Simulation summary

## (101) surface of α-cristobalite SiO2 bearing 2.4 trimethylsiloxy and 2.4 OH groups per square nanometer, C atom (in a molecule with no bond to the surface; bonded to 3 H and C) of intact adsorbed EtCOOH, surface coverage 0.61 nm⁻²
r2SCAN on r2SCAN+rVV10 geometries results
remark: one of several forms of this termination; at best metastable, as a reacted form is lower
Bader charge on C in the ground state: 0.05 e
Bader atomic charge q(C) in the core-hole final state, hole charge counted: -1.13 e
adsorbate Bader electron gain in the core-hole state (overstates charge transfer): 0.07

## 4H-carborundum, complex formed by a beryllium atom occupying a silicon lattice site and a chlorine atom occupying a carbon lattice site, 4H polytype, charge +1, on the C site with 4 Si at 1.89 Å and the Si site with 4 C at 1.89 to 1.90 Å, atom: C with 1 Be at 1.80 Å and 3 Si at 1.85 Å, 1.8 Å from the defect
r2SCAN meta-GGA results
ground-state Bader charge of C: -2.76 e
defect-induced change in the Bader charge on carbon: -0.03 e